{"formula": "adsorbate-free W(110)", "case": "surface W atom (bonded to 10 W, and to O of the adsorbate; level with the adsorbate-free surface's top heavy atom; one of 3 alike) beside intact adsorbed HCOOH, coverage 0.88 per nm²", "xc": "r²SCAN on r²SCAN+rVV10 geometries", "Bader effective charge of tungsten in the ground state [e]": 0.24, "Bader charge on W in the core-hole state, including the charge of the hole [e]": -0.31}